formula, case, method, remark, coadsorption energy of the two molecules before reaction (negative = bound) [eV], "overall reaction energy, separated reactants to separated products [eV]", "ΔE_rxn (separated reactants → adsorbed products, before desorption) [eV]"
hydroxylated low-quartz SiO2(0001) with 9.7 geminal Si-OH per nm², "etch step (*O)2Si(OH)2 + HF(g) + HF(g) → (*O)SiF(OH)2 + *OH + HF(g) (HF breaking the Si-O back bond, with a second HF as the proton's relay), 1.44 nm² supercell", ωB97M-V//r2SCAN+rVV10 with a CCSD(T) cluster correction, not checked against measurements, -0.90, 0.45, 0.04